a free-standing (101) film of 5 cation layers cut from tetragonal (P42/nmc) HfO2, indexed on a 3.6 × 3.6 × 5.2 Å cell, with 3 HCl taken up on each face per 45 Å² cell; r²SCAN+rVV10 (remark: not checked against measurements; it may have no barrier to the lower form; some molecules are loosely bound and turn easily; sensitive to the arrangement of H; only metastable; the k-mesh can miss a band edge); IP (average of both sides) 7.91 eV; electron affinity referenced to the mean vacuum level of the two surfaces 3.23 eV; theoretical E_gap (counting any surface states) 4.68 eV
unsupported (110) nanosheet comprising 6 cationic layers of t-Hf0.5Zr0.5O2 (P42/nmc), indexed on a 3.6 × 3.6 × 5.2 Å cell, Hf and Zr in alternate planes, at +3% biaxial strain, bare, held to its symmetry; HSE06 on r²SCAN+rVV10 geometries (remark: this method missed its lab check; keeps its phase only while its symmetry is held; the k-mesh can miss a band edge); ionization energy from the bulk VBM averaged over both surfaces 8.56 eV
a free-standing (111) film of 2 cation layers cut from polar orthorhombic (Pca21) ZrO2, polar axis c, 1×2 cell, with 1 × (O²⁻ added on the positive face and O²⁻ taken off on the negative face) per 92 Å² cell, faces named by its polarization as cut; one-shot HSE06 on r²SCAN+rVV10 orbitals and geometries (remark: not checked against measurements; the film left that phase as it relaxed, and what it became depends on the search; the k-mesh can miss a band edge); ionisation potential at the positive polar surface 7.87 eV; ionisation potential at the negatively polarised face 7.84 eV; EA of the positively polarized surface 2.38 eV; E_vac − E_CBM at the negative polar face 2.34 eV; theoretical E_gap (counting any surface states) 5.49 eV